{"formula": "homogeneous gas-phase protolytic reaction between GaH2(CH3) and H2 producing GaH3 and CH4", "xc": "ωB97X-D3(BJ)", "length of the newly formed Ga–H bond in the first product [Å]": 1.57, "Mayer bond index for the Ga-H bond formed in the first product": 0.96, "first product's Hirshfeld charge on gallium [e]": 0.40, "length of the new hydrogen–carbon bond in the second reaction product [Å]": 1.10, "Mayer bond order of the second product's new hydrogen–carbon bond": 1.00}